First-principles data

formula & space group & system & method & remark & result \\
\hline
monoclinic In₂GaP₂As & #8 & - & r2SCAN+D3(BJ)-ATM & - & average volume per atom 24.4 Å³ per atom \\
Zr2VC & P63/mmc & (11-20) surface, 4.8 Å film & PET-OMat-S (machine-learned potential) & - & E_surf 1.75 J/m2 \\
BaCuSb & P63/mmc & - & r2SCAN+D3(BJ) & - & calculated band gap 0.00 eV \\
inverse Heusler Fe₂CoAl (110) surface & - & slab thickness = 8.0 Å & optB88-vdW & - & workfunction 4.67 eV \\
tetragonal ZrTa₃C₄ & #139 & neutral Ta monovacancy (V_{Ta}) (site 1 of 2), calculated in a cell of 40 atoms & WC & - & D(E) averaged from about 0.4 eV below to about 0.4 eV above EF 0.266 states/eV per atom \\
B11 TiAu & #129 & Na substituting for Ti (Na_{Ti}), 5% Na doping & r²SCAN & - & unit-cell parameter a 3.352 Å; c-axis length 6.047 Å; average nearest-neighbor distance at the 14-coordinate dopant site 3.037 Å; ΔV_atom/V_atom 0.917 % \\
TaNb3P4 & Cm & W substituting for Ta (site 2 of 2), 1 in 4 & HSE & - & D(E) averaged from about 0.4 eV below to about 0.4 eV above EF 0.219 states/eV per atom \\
orthorhombic Cd₅ZnSe₅Te & #25 & Tl substituting for Cd (Tl_{Cd}) (site 5 of 5), 1-in-10 replacement & r²SCAN & doubtful & substitution energy 1.37 eV \\
trigonal Rb₂KRhCl₆ (112̄0) surface & #164 & slab thickness = 10.5 Å & GGA-PBEsol & - & E_surf 0.14 J/m2 \\
Ti2Pt2CoCu3 & Pm & - & PET-OMat-S (machine-learned potential) & - & average volume per atom 13.6 Å³ per atom \\
tetragonal Pd₄NiIn₅ (110) surface & #123 & slab thickness = 6.8 Å & r2SCAN+rVV10 & - & calculated band gap 0.00 eV \\
rhombohedral Ru₂IrCo₄ (112̄0) surface & #160 & slab thickness = 6.5 Å & r²SCAN & doubtful & E_surf 2.60 J/m2 \\